DFT results

An O atom (bonded to 2 In and 1 Ga at 1.90 to 2.10 Å) in amorphous mixed oxide of indium, gallium and zinc in the atomic proportions 2:1:3 (defect-free, quenched sample 6) was studied in r2SCAN with semicore states (remark: such values missed their lab check; a learned potential made the glass), where its quadrupole coupling C_Q of ¹⁷O equals 5.19 MHz.